Task: estimate the r2SCAN+rVV10 result for AgTeTl(301) surface [No. 62] (remark: perhaps lowered by a distortion).
Answer: surface energy γ 0.42 J/m2